Formula	Symmetry	Case	Functional	Result
anti-Ruddlesden–Popper Ca4As2O	-	-	evGW0@r²SCAN	calculated smallest direct gap 2.855 eV
CaCuBN	#129	-	DFT (PBEsol)	volume 12.0 Å³/atom
LuSc3O6	R3	on the lattice of LaSc3O6	DFT (r2SCAN)	mean distance to the nearest neighbour 2.117 Å; mean distance from the Lu site to its 3 nearest neighbours 2.202 Å
CaAg2Te2	#164	-	PET-OMat-S (machine-learned potential)	elastic constant C11 61.80 GPa; elastic constant C12 34.20 GPa; elastic constant C13 30.48 GPa; elastic constant C33 60.70 GPa; elastic constant C44 -0.62 GPa
SrCuSi	I41md	-	DFT (r2SCAN)	density 4.478 g/cm³; mean distance to the nearest neighbour 2.670 Å; lattice constant a 4.307 Å; lattice constant c 14.33 Å; mean distance from the Si site to its 3 nearest neighbours 2.438 Å
gamma-CuTi-type AgTi	-	-	DFT-LDA	density of states within about 0.2 eV of the Fermi level 0.615 states/eV per atom
Lu2YAlO6	R-3	-	PET-OMAD-S (machine-learned potential)	bulk modulus 134 GPa
Ca3La3AlGa2Si3	#5	-	DFT (PBEsol)	volume 25.3 Å³/atom